HSEsol gives monoclinic Ga16 Mg1 Pb7 Se16 Te16 (C2) a formation energy of -0.55 eV per atom. r2SCAN gives the triclinic Ca16 Mn1 O32 Si7(010) surface (P1) a surface energy of 0.94 J/m².